Computed values

Calculations on an isolated Al adatom on the bare GaAs(110) surface with r2SCAN+rVV10 yield a d(ad–Ga), shortest, most stable site of 2.63 Å, a vertical adatom height in the most favourable adsorption site, referenced to the clean surface's outermost atom of 1.05 Å, a q_Bader at the most stable adsorption site of 0.81 e and an absolute Hirshfeld spin moment of the adatom at its most stable site of 0.44 μ_B.